the IrF6 + CH3SH → Ir(CH3S)F5 + HF TS (protolysis, gas phase) (on the doublet potential energy surface) was studied in ωB97X-D3(BJ), where its imag. freq. (abs. value) equals 938 cm-1, its Hirshfeld fragment charge (first reactant) equals -0.46 e and its total spin population on the atoms of the first reactant equals 1.07.

Within ωB97X-D3(BJ), the transition state of the gas-phase protolysis Pt(CH3)2(cod) + (CH3)3CNH2 → Pt((CH3)3CNH)(CH3)(cod) + CH4 (singlet path; cod: 1,5-cyclooctadiene) is found to have an imag. freq. (abs. value) of 1612 cm-1, a Pt–H bond length (additional bond between the reactants) of 2.06 angstrom, a bond order (Mayer) of the additional Pt···H bonding interaction between the reactants of 0.14 and a Hirshfeld fragment charge (first reactant) of 0.09 e.